We ran rev-vdW-DF2 on the band of the umbrella of CH3 bonded to C (3 modes per cell) at the reacting site after the step O-HfCl3* + tBuOH → O-HfCl2(OtBu)* + HCl (earlier: HfCl4 binds at O-H and loses Cl as HCl) on α-cristobalite SiO2(101) with 4.9 single silanols per nm² (1.6 nm² cell) (remark: such values missed their lab check in r2SCAN+rVV10; the product may have lower forms) and found that its harmonic wavenumber (intensity-weighted mean) is 1355 cm-1.